DFT results

Within DFT (r2SCAN), Sr substituting for Ir in IrO2 in P42/mnm (1 in 8) is found to have a DOS near E_F (about ±0.4 eV) of 0.546 states/eV per atom.

Within DFT (r2SCAN), selenium-site phosphorus in Y3Sb2Se in #164 (1 of 4 replaced) is found to have a DOS near E_F (about ±0.4 eV) of 0.256 states/eV per atom.